Calculated properties

2H-MoS2 (P63/mmc) with F on 1% of the S sites (3.7×10²⁰ cm⁻³), bulk layered crystal, periodic array of neutral dopants, at the undoped r2SCAN+rVV10 lattice, site symmetry m, no spin-orbit coupling
functional: r²SCAN on r²SCAN+rVV10 geometries
remark: not checked against measurements; another form is close in energy, and other methods may prefer it
share of the conduction band edge on F: 1.3 %
spin splitting of the conduction band edge (minority minus majority): 0.000 eV